Computed values

Compound & Case & Functional & Remark & Result \\
\hline
Cl-transfer step from adsorbed SiCl3CH3 to the Mo(110) surface, SiCl3CH3* → SiCl2CH3* + Cl* & - & rev-vdW-DF2 & not checked against measurements & ΔE of reaction with adsorbates at infinite separation -2.55 eV \\
OH-terminated amorphous HfO2 (6.7 OH nm⁻²) & reaction O-H* + Hf(OtBu)4 → O-Hf(OtBu)3* + tBuOH (Hf(OtBu)4 = tetrakis(tert-butoxo)hafnium) at a full inhibitor layer of butanethiol (bound by BuSH + OH* → C4H9S* + H2O; 3.3 per nm²), less one molecule per cell,, cell footprint 1.19 nm² & ωB97M-V//r2SCAN+rVV10 & not checked against measurements; one patch of a glass that a learned potential made & final-state energy with products adsorbed, relative to reactants at infinite separation -1.42 eV \\
OH-terminated amorphous TiO2 (4.1 OH nm⁻²) & reaction O-H* + Ru(PhEt)(Et-chd) → O-Ru(Et-chd)(PhEt·H)* (Ru(PhEt)(Et-chd) = (1-ethyl-1,4-cyclohexadiene)(ethylbenzene)ruthenium), cell footprint 1.46 nm² & r2SCAN+rVV10 & not checked against measurements; one patch of a glass that a learned potential made & final-state energy with products adsorbed, relative to reactants at infinite separation -1.19 eV \\
the reaction CH3CO* → CH2CO* + H* on Ru(10-15) & - & rev-vdW-DF2 & not checked against measurements & ΔE of reaction with adsorbates at infinite separation -0.27 eV \\
SiBr2CH3* → SiBrCH3* + Br* on the Si-terminated tetragonal WSi2(112) surface & - & RPBE//rev-vdW-DF2 & not checked against measurements & ΔE of reaction with adsorbates at infinite separation -0.26 eV \\
TiN(111), with a full layer of NH in the places of the next N & reaction N-H* + MoO2Cl2 → N-MoO2Cl* + HCl (first ligand exchange), cell cross-section 0.93 nm² parallel to the surface & rev-vdW-DF2//r2SCAN+rVV10 & not checked against measurements; other bonds change too & reaction energy from separated reactants to adsorbed products, before desorption -1.10 eV \\
surface reaction cyclo[CH(O)CHCH2CH2CHCH](ads) → cyclo[CH(O)CHCH2CHCHCH](ads) + H(ads) on Ir(211) & - & rev-vdW-DF2 & not checked against measurements & ΔE of reaction with adsorbates at infinite separation -0.76 eV \\
dissociation of adsorbed CHNH into adsorbed HCN and H on the Al/Co-terminated CoAl(110) surface & - & rev-vdW-DF2 & not checked against measurements & ΔE of reaction with adsorbates at infinite separation -0.44 eV \\